1. Au3ZnAl2 (P4/mmm): r2SCAN average volume per atom 15.9 Å^3/atom
2. BaCdCu<sub>2</sub>P<sub>2</sub> (P-3m1): r2SCAN average volume per atom 19.4 Å^3/atom
3. FeRhAl<sub>2</sub> (P4/mmm): mBEEF average volume per atom 12.2 Å^3/atom
4. MgTiAuLi (F-43m): r2SCAN average volume per atom 16.2 Å^3/atom
5. RuNi<sub>2</sub>Al<sub>2</sub>Ge (I4/mmm): PBEsol average volume per atom 12.3 Å^3/atom
6. BaAg2Se2 (P-3m1): PBEsol average volume per atom 25.3 Å^3/atom
7. In<sub>3</sub>Al<sub>2</sub>Sb<sub>2</sub>As<sub>3</sub> (R3m), [1-100] axis strained uniaxially by -1%: r²SCAN+D3(BJ)-ATM average volume per atom 28.3 Å^3/atom
8. BiInO<sub>2</sub>S (P4mm): BEEF-vdW average volume per atom 19.2 Å^3/atom
9. GaBP2 (P-4m2), at 4 GPa: LC-ωPBE average volume per atom 14.7 Å^3/atom
10. GdNiAs (P6<sub>3</sub>/mmc): r2SCAN average volume per atom 18.6 Å^3/atom
11. Cs<sub>2</sub>Al<sub>2</sub>P<sub>2</sub>S (C2/m), +1% equibiaxial strain in (001): HSE06 average volume per atom 28.4 Å^3/atom
12. NaYBi<sub>2</sub>O<sub>6</sub> (R3): r2SCAN average volume per atom 14.9 Å^3/atom